First-principles data

r2SCAN on HSE06 geometries run on 4H-SiC, defect pair of a vanadium dopant on a Si site and a P dopant on a C site, 4H polytype, charge +1, spin 1/2, on the quasi-cubic site of C and the quasi-cubic site of Si, about Cs symmetry, nucleus: C with 3 Si at 1.86 Å and 1 V at 1.96 Å, 1.96 Å from the atom with the most spin, mean of 2 alike (remark: in a test radical the isotropic part was over 25% off the all-electron value) finished: A_iso(¹³C) = -9.41 MHz, dipolar part of the ¹³C hyperfine interaction, (A∥ − A_iso)/2 = 2.90 MHz
HSE06 run on AlSb (F-43m), Cu on Al's site (remark: this method missed its lab check) finished: most positive thermodynamically stable charge state = 0.00 e, lower end of the stable charge-state range = -2 e
r2SCAN run on ZrSi2 (Cmcm), free-standing wire, 0.42 nm across and running along [001],, ZrSi2 per period, 3 atoms in total finished: proportion of bulk bonds up to 3.27 Å long missing from the unrelaxed as-cut structure = 62 %, undercoordinated atom fraction (as cut, before relaxation) = 100 %
ωB97X-D3(BJ) run on gaseous Sb(NCO)3⁺, doublet, cation of: tris(isocyanato)antimony finished: zero-point energy E_ZP = 1.092 eV
transition-state theory on r2SCAN+rVV10 run on hydroxylated rutile SnO2(110), with 4.7 terminal OH and 4.7 bridging OH per nm², reaction O-H* + In(acac)3 → O-In(acac)2* + Hacac (first ligand exchange), 1.29 nm² cell (remark: this method missed its lab check on barriers; crowded by its periodic images; sensitive to the slab's thickness; the products lie above the transition state; the saddle may be that of another motion) finished: common logarithm of the rate constant in s⁻¹ for the adsorbed reactant to cross the barrier at 100 °C = 10.1, common logarithm of the rate constant in s⁻¹ for the adsorbed reactant to cross the barrier at 200 °C = 10.7, common logarithm of the rate constant in s⁻¹ for the adsorbed reactant to cross the barrier at 300 °C = 11.1, common logarithm of the rate constant in s⁻¹ for the adsorbed reactant to cross the barrier at 400 °C = 11.4
r2SCAN ΔSCF on r2SCAN+rVV10 geometries run on HfO2(-111) (monoclinic, clean surface), Si atom (in I3Si; bonded to 3 I, and to O of the surface) of reacted SiI4 (split into I3Si (on Hf and O) and I (on Hf)), surface coverage 0.76 nm⁻² (remark: not checked against measurements; other products may be lower) finished: XPS chemical shift of Si 2p3/2 vs. Si bonded to 4 I in SiI4(g) = -0.69 eV, Si 2p3/2 binding-energy shift excluding final-state relaxation, relative to Si coordinated to 4 I in gaseous SiI4 = 0.00 eV, final-state term of ΔBE(Si 2p3/2) vs. gas-phase SiI4 (reference Si bonded to 4 I) = -0.69 eV
r2SCAN ΔSCF run on GaN, vacancy–Li complex (Vac_N–Li_Ga), charge -1, atom: Ga with 3 N at 1.96 to 1.97 Å, 1.9 Å from the defect (remark: such values missed their lab check, which had only other elements) finished: binding-energy shift of the Ga 2p photoemission peak from its position in the defect-free material = -0.15 eV, Ga 2p initial-state CLS vs. defect-free bulk = 0.21 eV, core-hole screening component of the gallium 2p XPS chemical shift vs. the defect-free crystal = -0.36 eV
ωB97M-V//ωB97X-D3(BJ) run on gas-phase oxidative addition NbCp(CO)3 + SiH2Cl2 → Nb(SiH2Cl)CpCl(CO)3 (remark: this method missed its lab check on transition metals' reaction enthalpies) finished: Δ_rH(298 K) = -117.3 kJ/mol, reaction Gibbs energy Δ_rG at 100 °C and 1 bar = -49.0 kJ/mol, reaction Gibbs energy Δ_rG at 200 °C and 1 bar = -30.6 kJ/mol, reaction Gibbs energy Δ_rG at 300 °C and 1 bar = -12.4 kJ/mol, reaction Gibbs energy Δ_rG at 400 °C and 1 bar = 5.7 kJ/mol
PW6B95-D3(BJ)//ωB97X-D3(BJ) run on gas-phase protolysis Rh(hfac)(CO)2 + (CH3)3CNH2 → Rh((CH3)3CNH)(CO)2 + Hhfac, Hhfac: hexafluoroacetylacetone (enol), hfac: hexafluoroacetylacetonate (remark: the same calculation in ωB97M-V missed its lab check on transition metals' reaction enthalpies) finished: Δ_rH(298 K) = 151.7 kJ/mol
HSE06 on r2SCAN+rVV10 geometries run on ZrO2:Be (Pca2₁, 3.12% cation-site substitution, 1.56% of O sites vacant for charge balance), uniform switching with polar-spacer interchange, (001) film, ε_biax = +2%, one quasirandom Zr31BeO63 cell finished: calculated E_gap (at the transition state) = 5.4 eV
transition-state theory on HSE06-D3(BJ)//r2SCAN+rVV10 with a ωB97M-V cluster correction run on (110) surface of silicon with every outermost atom terminated by a single hydrogen atom, etch step H2O2(g) → H2O (near the surface, with no covalent bond to it) + O (on the site's own Si and its neighbour Si), with the surface's Si-Si (the named bond) parted (the first reaction of H2O2 near the Si-Si chain bond of (*Si)(*SiH)Si(OH)2; once the site has reacted with 1 H2O), 1.25 nm² supercell (remark: r2SCAN+rVV10 missed its lab check on barriers; another bond may react more easily) finished: log10 of the reaction rate per free site in s⁻¹ from the gas phase at 1 Torr and 25 °C = -11.1, log10 of the reaction rate per free site in s⁻¹ from the gas phase at 1 Torr and 250 °C = -5.7, log10 of the reaction rate per free site in s⁻¹ from the gas phase at 1 Torr and 600 °C = -2.6, log10 of the rate constant in s⁻¹ for passage from the adsorbed state through the TS at 25 °C = -7.9, log10 of the rate constant in s⁻¹ for passage from the adsorbed state through the TS at 250 °C = 0.9, log10 of the rate constant in s⁻¹ for passage from the adsorbed state through the TS at 600 °C = 5.6
r2SCAN+rVV10 run on α-cristobalite SiO2(101) with 4.9 single silanols per nm², band of the Si-O stretch of OH bonded to Hf and Si (one mode per cell) at the reacting site after the step O-HfCl3* + MeOH → O-HfCl2(OMe)* + HCl (earlier: HfCl4 binds at O-H and loses Cl as HCl), 1.6 nm² cell (remark: not checked against measurements; the product may have lower forms) finished: infrared band strength per cell for out-of-plane polarisation = 59 km/mol
RPBE//rev-vdW-DF2 run on the reaction CH3OH* → CH3* + OH* on Mo(110) precovered with 1.8 CH2CHCHCH2 per nm², 1.12 nm² cell (remark: the layer has a lower arrangement that the search missed; any barrier to entering the layer is left out) finished: TS energy vs. gas-phase reactant = 0.96 eV
r2SCAN ΔSCF on HSE06 geometries run on amorphous Al2O3 on amorphous InGaZn4O7, added N atom (bonded to 2 Al at 1.84 to 1.94 Å, 1 Ga at 1.97 Å and 1 Zn at 2.00 Å; 1.2 Å into the amorphous Al2O3 from the interface) at an O vacancy with 2 N in place of 2 O beside it (charge +3; spin moment 1 μB; 1.3 Å into the amorphous Al2O3 from the interface) in a stack (remark: atoms' shifts narrowly missed their lab check; one small model of the interface; the mean of any spin-split line; includes a wider rearrangement of the stack; atoms move off their sites) finished: core-level N 1s binding energy (on a scale that puts the mean O 1s line of the amorphous Al2O3 at 531 eV, calibrated to one measured line of each element) = 397.42 eV
PBEsol run on polar o-Hf0.5Zr0.5O2 co-doped on the cation sublattice with Zn (3.12%) and W (3.12%), σ = 0, Hf15Zr15ZnWO64 SQS (one configuration), homogeneous P reversal through P4_2/nmc (remark: not checked against measurements; the tetragonal structure is no minimum here, so the path may pass by others) finished: polarization switching barrier = 50.9 meV per formula unit, energy of the switched state relative to the initial state, with the dopant sites unchanged = 0.0 meV per formula unit, ½ΔP on switching, c-axis component = 53.5 μC/cm²
RPBE ΔSCF on r2SCAN+rVV10 geometries run on bare W(110) surface, C atom (in C2H5N; bonded to 2 H and N, and to 2 W of the surface) of the adsorbed product of the step NMe2* → MeN=CH2* + H* (earlier: NMe2 is adsorbed alone), surface coverage 0.88 nm⁻² (remark: not checked against measurements; the product may have lower forms) finished: core-level C 1s binding-energy shift (relative to C bonded to 3 H and N in gaseous HNMe2, after adding the adsorbate-free surface's work function) = -1.51 eV